Simulation summary

We ran PET-OMat-S (machine-learned potential) on ZnAuRhNb [No. 119] and found that its isotropic shear modulus μ (Hill approximation) is 43.22 GPa, its polycrystalline Young's modulus (Hill) is 119.1 GPa, its elastic constant C11 is 183.2 GPa, its elastic constant C12 is 153.1 GPa, its elastic constant C13 is 136.9 GPa and its elastic constant C33 is 259.9 GPa.

We ran r²SCAN on CuCrNb4B4 [No. 83] and found that its average volume per atom is 11.4 Å^3/atom.